First-principles data

| compound | space group | functional | result |
|---|---|---|---|
| cubic PtSbP | P213, No. 198 | HSE06 | calculated least direct gap 1.16 eV; calculated band gap with spin-orbit coupling 0.70 eV; calculated least direct gap with spin-orbit coupling 1.17 eV |
| hexagonal VGaS2 | P-6m2, No. 187 | r2SCAN | formation energy -0.8 eV per atom |